DFT results

amorphous In-Ga-Zn oxide (In:Ga:Zn = 1:3:2), Ga atom (neighbours O at 1.86, 1.86 and 1.89 Å; nearest metal Ga at 3.08 Å; 1.73 Å from the defect) with the most spin in its sphere at an O vacancy (charge +1; the missing O was bonded to 1 In, 1 Ga and 1 Zn; nearest metals Ga at 1.7 Å, Zn at 2.0 Å, In at 2.5 Å, Ga at 3.1 Å and In at 3.5 Å)
functional: DFT (r2SCAN)
remark: a learned potential made the glass; this form is never the stable one in HSE06
s-like net spin within the atom's PAW radius: 0.079 electrons
np↑ − np↓ within the atomic PAW sphere: 0.087 electrons
on-site d spin population (PAW sphere): 0.013 electrons

the reaction Ru(acac)* → Ru(CH3C(O)CC(CH3)O)* + H* on Ru/Si-terminated CsCl-type RuSi(110), acac: acetylacetonate
functional: r²SCAN+rVV10//rev-vdW-DF2
remark: the same calculation in rev-vdW-DF2 missed its lab check; the barrier may be too low, as DFT didn't follow the whole path
transition-state energy relative to the adsorbed reactant: 1.11 eV

α-Al2O3 (0001) (hydroxylated, bridging OH: 15.3 nm⁻²), surface O atom (bonded to H and 2 Al, and to C of the adsorbate; donating 2 H bonds to O; 0.1 Å above the adsorbate-free surface's top heavy atom) beside intact adsorbed CF2, adsorption density 0.73 nm⁻²
functional: r²SCAN ΔSCF on r²SCAN+rVV10 geometries
remark: its lab check passed, but had no case like this
O 1s binding energy (referenced to the vacuum level of the adsorbate-free surface, calibrated to one measured line): 537.17 eV
binding energy offset of the oxygen 1s photoemission peak from the substrate's own peak: 2.93 eV
initial-state O 1s chemical shift referenced to the substrate signal: 2.61 eV
final-state term of ΔEB(O 1s) relative to the substrate peak: 0.32 eV

clean ruthenium (0001) surface, reaction Ti(NMe2)4 → Ti(NMe2)3* + NMe2* (Ti(NMe2)4 = tetrakis(dimethylamido)titanium) at a full inhibitor layer of acetylacetone (enol) (bound by Hacac → C5H7O2* + ½ H2; 2.5 per nm²), supercell area 1.57 nm², p_gas = 10 Pa
functional: transition-state theory on rev-vdW-DF2//r²SCAN+rVV10
remark: not checked against measurements; from a constrained structure, not a true saddle; the inhibitors move aside, over an unknown barrier; the product can fall back, so it assumes a further step that takes 1 s; with estimated vibrations
log10(r_net / s⁻¹) per site at 150 °C, competing reactions neglected: -27.3
log10(r_net / s⁻¹) per site at 250 °C, competing reactions neglected: -25.9
log10(r_net / s⁻¹) per site at 350 °C, competing reactions neglected: -25.0

monoclinic ZrO2 (space group P21/c), Os on Zr's site, net spin 0 μB at charge -2 and 1 μB at charge -3, in a metastable form at charge -2
functional: hybrid DFT (HSE06)
remark: a lower electronic state was found; one charge is never the lowest (negative U); such energies were too low in their lab check
vertical emission energy for radiative electron capture at charge state -2: 0.71 eV
vertical photoionization energy for electron emission from charge state -3: 2.54 eV

4H-SiC (space group P63mc), Ti on Si's site, 4H polytype, charge -1, spin 1/2, on the quasi-cubic site of Si, about C1 symmetry, nucleus: Si with 4 C at 1.83 to 1.90 Å, 3.08 Å from the atom with the most spin, mean of 2 alike
functional: DD-PBE0 on HSE06 geometries
remark: not fully relaxed; sensitive to the k-mesh; rough, as it's sensitive to the k-mesh; the isotropic part lacks core polarization
A_iso(²⁹Si): -32.5 MHz
anisotropic part b of the silicon-29 hyperfine interaction (where A∥ = a + 2b): -0.95 MHz

gas-phase dissociation Zn(CH2tBu)Cl⁺ → Zn(CH2tBu) + Cl⁺
functional: ωB97M-V//ωB97X-D3(BJ)
remark: not checked against measurements
0 K dissociation energy: 8.42 eV

amorphous gallium zinc oxide with an atomic Ga:Zn ratio of 1:2, O atom (bonded to 4 Zn at 1.95 to 2.02 Å), defect-free, melt-quenched sample 2
functional: DFT (r2SCAN)
remark: such values missed their lab check; a learned potential made the glass
C_Q(¹⁷O): 3.98 MHz
EFG asymmetry parameter η: 0.44

NEtMe2 adsorbed on α-cristobalite SiO2(101) with 4.9 single silanols per nm², coverage 0.61 × 10¹⁴ cm⁻², molecular state
functional: r²SCAN+rVV10
sum of the net atomic Bader charges over the adsorbate: 0.12 e
adsorption-induced vacuum level shift: -0.52 eV

CH3CH(C)NC(CH3)N adsorbed on Co(0001)
functional: rev-vdW-DF2
remark: this method missed its lab check
formation energy relative to CH4(g), NH3(g) and H2(g): 4.85 eV

gaseous GeMe3(NEtMe)
functional: PBE0-D3(BJ)
total dipole moment: 0.50 D
HOMO level: -5.77 eV
calculated HOMO–LUMO gap: 5.51 eV
E_ZPVE: 578.4 kJ mol⁻¹
entropy at 298 K and standard pressure: 477 J/(mol K)
harmonic frequency of the strongest IR band: 835 cm^-1

amorphous indium gallium oxide with an atomic In:Ga ratio of 2:1, In atom (bonded to 6 O; 2.47 Å from the defect) at interstitial H (charge -1; as a hydroxyl; nearest metals In at 2.5 Å, Ga at 2.5 Å, In at 2.6 Å, In at 2.6 Å and In at 2.9 Å)
functional: LAK on r²SCAN geometries
remark: such values missed their lab check, which had only other elements; a learned potential made the glass; it may ionize in a larger cell; metals trap two of the electrons, and in HSE06 such forms are almost never as stable as charge +1; includes a lasting rearrangement of the glass
quadrupole coupling constant C_Q of ¹¹⁵In: 241 MHz

aqueous [In(C2H3O2)(H2O)5]²⁺, octahedral, singlet, ligand bound by 1 carboxyl O; ligand, in any protonation state: acetate
functional: ωB97M-V/SMD//B3LYP-D4 with no outer waters
HOMO energy: -10.729 eV
E_LUMO (possibly a diffuse state): -0.050 eV
ΔG_solv (implicit solvent): -968.3 kJ mol⁻¹
μ (center-of-mass origin): 13.47 D

gaseous AsF⁻, doublet, anion of: arsenic monofluoride
functional: ωB97X-D3(BJ)
energy of zero-point vibrations: 0.034 eV
harm. freq.: 542 cm^-1

monoclinic Hf0.5Zr0.5O2, space group P21/c, doped with manganese (9.38% of cation sites) and containing 4.69% compensating oxygen vacancies, zero pressure, one Zr15Hf14Mn3O61 SQS
functional: r²SCAN+rVV10
mean Z* of Mn: 2.43 e
mean Z* of Hf: 5.08 e
mean Z* of Zr: 5.19 e
mean Z* of O: -2.56 e

gaseous GeF2, name: difluorogermylene
functional: ωB97X-D3(BJ)
harmonic frequency ω_1 (of 3 modes, lowest first): 264 cm^-1
harmonic frequency ω_2 (of 3 modes, lowest first): 671 cm^-1
harmonic frequency ω_3 (of 3 modes, lowest first): 699 cm^-1